Compound	Symmetry	System	Theory	Remark	Result
RbNaAuAs	Ama2	-	PBEsol	-	lowest zone-center optical phonon frequency (negative if imaginary) 44.08 cm-1
MoPd4	I4/m	+1% biaxial strain in the (001) plane	HSE06	-	lowest zone-center optical phonon frequency (negative if imaginary) 138.0 cm-1
CsLuO2	P6_3/mmc, hexagonal	-	PBEsol	-	lowest zone-center optical phonon frequency (negative if imaginary) 34.81 cm-1
InGa2BP4	R3m, rhombohedral	constrained to the InGa2BAs4 lattice	r2SCAN	-	lowest zone-center optical phonon frequency (negative if imaginary) 57.15 cm-1
In4NP3	R3m, rhombohedral	biaxially strained by +2% in the (0001) plane	PET-OMAD-S (machine-learned potential)	-	lowest zone-center optical phonon frequency (negative if imaginary) 42.52 cm-1
V6CoSe2	P-62m, hexagonal	-	MACE-MPA-0 (machine-learned potential)	-	lowest zone-center optical phonon frequency (negative if imaginary) 47.14 cm-1
cubic perovskite BaMoO3	Pm-3m, cubic	-	PBEsol	-	lowest zone-center optical phonon frequency (negative if imaginary) 138.6 cm-1
HfCo2B2	I4/mmm, tetragonal	-	PBEsol	-	lowest zone-center optical phonon frequency (negative if imaginary) 174.8 cm-1; phonon-limited in-plane resistivity ρab at 300 K 10.56 uOhm cm; phonon-limited resistivity along the c axis at 300 K 4.553 uOhm cm; e-ph coupling constant 0.221; electron mean free path (EMFP) at 300 K 13.06 nm
InGa3AlP5	R3m	-	HSE06	-	lowest zone-center optical phonon frequency (negative if imaginary) 51.36 cm-1
Al2S3	C2/m	-	r2SCAN	-	lowest zone-center optical phonon frequency (negative if imaginary) 83.56 cm-1
AlAu3	Pm-3m, cubic	-	HSE06	-	lowest zone-center optical phonon frequency (negative if imaginary) 44.87 cm-1
L12 CrPd3	Pm-3m, cubic	under +4.5% shear between [110] and [001]	HSE06	not the ground state	lowest zone-center optical phonon frequency (negative if imaginary) 124.9 cm-1
Mg6NiPtPd4	I4/mmm	+1.6% uniaxial strain along [001], other dimensions held	PBEsol	-	lowest zone-center optical phonon frequency (negative if imaginary) 79.77 cm-1
Sr2CaBN3	P4/mmm, tetragonal	-	r2SCAN	doubtful: two programs disagree under PBEsol	lowest zone-center optical phonon frequency (negative if imaginary) 73.22 cm-1
Ir4As4TeSe3	R3, rhombohedral	-	HISS	-	lowest zone-center optical phonon frequency (negative if imaginary) 121.2 cm-1
Pt7Ni2	P-31m	+1.6% biaxial strain in the (11-20) plane	MEAM (force field)	-	lowest zone-center optical phonon frequency (negative if imaginary) 68.97 cm-1